Calculated properties

PBEsol run on WScBaNaO₆ [F4̄3m] finished: shear modulus (Hill average) = 88.50 GPa, Young's modulus (Hill average) = 224.3 GPa, elastic constant C11 = 315.4 GPa, elastic constant C12 = 83.58 GPa, elastic constant C44 = 73.81 GPa
PET-OMat-S (machine-learned potential) run on RhNiCuGa [F-43m] finished: shear modulus (Hill average) = 55.17 GPa, Young's modulus (Hill average) = 150.1 GPa, elastic constant C11 = 208.3 GPa, elastic constant C12 = 163.8 GPa, elastic constant C44 = 99.54 GPa, Poisson's ratio (Hill average) = 0.360
PET-MAD-S 1.6 (machine-learned potential) run on SnBePAs [I2₁2₁2₁] finished: shear modulus (Hill average) = 45.33 GPa, Young's modulus (Hill average) = 111.4 GPa, Poisson's ratio (Hill average) = 0.229, longitudinal speed of sound in a polycrystal = 5.295 km/s, transverse speed of sound in a polycrystal = 3.139 km/s, elastic Debye temperature = 374.7 K
PBEsol run on La3YPd4O10 [Pm] finished: shear modulus (Hill average) = 55.08 GPa, Young's modulus (Hill average) = 146.9 GPa, highest zone-centre vibration of the computed cell = 579.9 cm⁻¹, energy of mixing from La2Pd2O5 and Y2Pd2O5 in the P42/m structure = 4.771 meV/atom, Poisson's ratio (Hill average) = 0.334, longitudinal speed of sound in a polycrystal = 5.406 km/s
MACE-MPA-0 (machine-learned potential) run on AlRhCaSi₂ [I4̄m2] finished: shear modulus (Hill average) = 53.72 GPa, Young's modulus (Hill average) = 139.3 GPa, elastic constant C11 = 164.7 GPa, elastic constant C12 = 73.05 GPa, elastic constant C13 = 90.36 GPa, elastic constant C33 = 198.2 GPa
PET-MAD-S 1.6 (machine-learned potential) run on Sn2CGe [P63mc] finished: shear modulus (Hill average) = 37.33 GPa, Young's modulus (Hill average) = 95.40 GPa, elastic constant C11 = 116.4 GPa, elastic constant C12 = 44.49 GPa, elastic constant C13 = 41.01 GPa, elastic constant C33 = 164.1 GPa
PET-OMat-S (machine-learned potential) run on Cu₃Ni₂Sr [P6/mmm] finished: shear modulus (Hill average) = 43.74 GPa, Young's modulus (Hill average) = 113.8 GPa, elastic constant C11 = 131.9 GPa, elastic constant C12 = 66.19 GPa, elastic constant C13 = 72.20 GPa, elastic constant C33 = 188.3 GPa
PBEsol run on Cd₂SO [Cm] finished: shear modulus (Hill average) = 12.44 GPa, Young's modulus (Hill average) = 34.40 GPa, highest zone-centre vibration of the computed cell = 406.6 cm⁻¹, energy of mixing from CdS and CdO in the P63mc structure = 56.10 meV/atom, Poisson's ratio (Hill average) = 0.383, longitudinal speed of sound in a polycrystal = 3.386 km/s
PET-MAD-S 1.6 (machine-learned potential) run on Li3PSe3S [Cm] finished: shear modulus (Hill average) = 12.99 GPa, Young's modulus (Hill average) = 34.14 GPa, Poisson's ratio (Hill average) = 0.314, longitudinal speed of sound in a polycrystal = 3.980 km/s, transverse speed of sound in a polycrystal = 2.073 km/s, elastic Debye temperature = 246.4 K
SevenNet-0 (machine-learned potential) run on Nb3VSi2C2 [P3m1] finished: shear modulus (Hill average) = 56.68 GPa, Young's modulus (Hill average) = 154.6 GPa, elastic constant C11 = 252.1 GPa, elastic constant C12 = 152.9 GPa, elastic constant C13 = 165.9 GPa, elastic constant C33 = 223.3 GPa
PBEsol run on NbW₃ [Ama2] finished: shear modulus (Hill average) = 103.8 GPa, Young's modulus (Hill average) = 277.2 GPa, Poisson's ratio (Hill average) = 0.335, longitudinal speed of sound in a polycrystal = 5.058 km/s, transverse speed of sound in a polycrystal = 2.519 km/s, elastic Debye temperature = 331.5 K
PET-OMat-S (machine-learned potential) run on V4Pt [R-3m] finished: shear modulus (Hill average) = 70.93 GPa, Young's modulus (Hill average) = 190.5 GPa, elastic constant C11 = 286.9 GPa, elastic constant C12 = 179.3 GPa, elastic constant C13 = 146.5 GPa, elastic constant C33 = 303.5 GPa
PET-OMat-S (machine-learned potential) run on ordered Hf₀.₅Zr₂.₅N [C2] finished: shear modulus (Hill average) = 67.46 GPa, Young's modulus (Hill average) = 173.9 GPa, highest zone-centre vibration of the computed cell = 503.4 cm⁻¹, energy of mixing from Hf3N and Zr3N in the P6322 structure = -1.007 meV/atom, Poisson's ratio (Hill average) = 0.289, longitudinal speed of sound in a polycrystal = 5.471 km/s
SevenNet-l3i5 (machine-learned potential) run on Hf2MoRu [P4/mmm] finished: shear modulus (Hill average) = 29.65 GPa, Young's modulus (Hill average) = 84.06 GPa, elastic constant C11 = 239.4 GPa, elastic constant C12 = 148.7 GPa, elastic constant C13 = 132.6 GPa, elastic constant C33 = 229.8 GPa
SG4 run on ZnLi₂Br₃Cl [Cm] finished: shear modulus (Hill average) = 5.81 GPa, Young's modulus (Hill average) = 15.18 GPa, highest zone-centre vibration of the computed cell = 343.5 cm⁻¹, energy of mixing from Li2ZnBr4 and Li2ZnCl4 in the P-42m structure = 1.277 meV/atom, Poisson's ratio (Hill average) = 0.308, longitudinal speed of sound in a polycrystal = 2.555 km/s
PET-OMAD-S (machine-learned potential) run on HfSc₂N [Immm] finished: shear modulus (Hill average) = 44.60 GPa, Young's modulus (Hill average) = 116.3 GPa, Poisson's ratio (Hill average) = 0.304, longitudinal speed of sound in a polycrystal = 4.845 km/s, transverse speed of sound in a polycrystal = 2.573 km/s, elastic Debye temperature = 330.3 K
Stillinger-Weber (force field) run on Cd5SeTe4 [R3m] finished: shear modulus (Hill average) = 21.53 GPa, Young's modulus (Hill average) = 55.63 GPa, elastic constant C11 = 75.51 GPa, elastic constant C12 = 30.56 GPa, elastic constant C13 = 27.70 GPa, elastic constant C33 = 78.58 GPa
PET-OMAD-S (machine-learned potential) run on In₄Pt₃ [Cmmm] finished: shear modulus (Hill average) = 33.58 GPa, Young's modulus (Hill average) = 92.20 GPa, Poisson's ratio (Hill average) = 0.373, longitudinal speed of sound in a polycrystal = 3.580 km/s, transverse speed of sound in a polycrystal = 1.612 km/s, elastic Debye temperature = 202.2 K
PBEsol run on GaNiW₄C₂ [P6̄m2] finished: shear modulus (Hill average) = 98.85 GPa, Young's modulus (Hill average) = 262.1 GPa, elastic constant C11 = 381.8 GPa, elastic constant C12 = 164.2 GPa, elastic constant C13 = 206.2 GPa, elastic constant C33 = 342.5 GPa
rigid-ion Morse (force field) run on Zn₃Mg₃GeO₈ [C2/m] finished: shear modulus (Hill average) = 89.46 GPa, Young's modulus (Hill average) = 224.9 GPa, highest zone-centre vibration of the computed cell = 816.3 cm⁻¹, energy of mixing from Mg6GeO8 and Zn6GeO8 in the Fm-3m structure = 1.801 meV/atom, Poisson's ratio (Hill average) = 0.257, longitudinal speed of sound in a polycrystal = 7.224 km/s
PBEsol run on CdHgSTe [R3m] finished: shear modulus (Hill average) = 13.96 GPa, Young's modulus (Hill average) = 38.15 GPa, elastic constant C11 = 69.63 GPa, elastic constant C12 = 36.19 GPa, elastic constant C13 = 33.90 GPa, elastic constant C33 = 81.17 GPa
PET-OMat-S (machine-learned potential) run on Na₂KCsC₄ [Pmm2] finished: shear modulus (Hill average) = 8.12 GPa, Young's modulus (Hill average) = 21.73 GPa, highest zone-centre vibration of the computed cell = 1833 cm⁻¹, energy of mixing from KNaC2 and CsNaC2 in the Pmmn structure = 15.40 meV/atom, Poisson's ratio (Hill average) = 0.338, longitudinal speed of sound in a polycrystal = 3.678 km/s
MACE-MPA-0 (machine-learned potential) run on ordered Sr₀.₅Ca₀.₅O [I4₁/amd] finished: shear modulus (Hill average) = 63.56 GPa, Young's modulus (Hill average) = 155.2 GPa, elastic constant C11 = 173.3 GPa, elastic constant C12 = 48.09 GPa, elastic constant C13 = 50.97 GPa, elastic constant C33 = 186.9 GPa
PET-OMat-S (machine-learned potential) run on Sn₂TiZrHf₄ [I4/mmm] finished: shear modulus (Hill average) = 31.36 GPa, Young's modulus (Hill average) = 85.46 GPa, elastic constant C11 = 165.8 GPa, elastic constant C12 = 50.37 GPa, elastic constant C13 = 93.15 GPa, elastic constant C33 = 127.6 GPa